1. VMgO3 [Cmcm]: PET-OMat-S (machine-learned potential) (remark: without LO-TO splitting) highest optical phonon frequency at Γ 950 cm⁻¹
2. In2YKI5Cl [P1]: HISS (remark: without LO-TO splitting) highest optical phonon frequency at Γ 254 cm⁻¹
3. Sn2Ir2Sm [I4/mmm]: PBEsol (remark: without LO-TO splitting) highest optical phonon frequency at Γ 226 cm⁻¹
4. TiRhAl2 [P-6m2]: PBEsol (remark: without LO-TO splitting) highest optical phonon frequency at Γ 348 cm⁻¹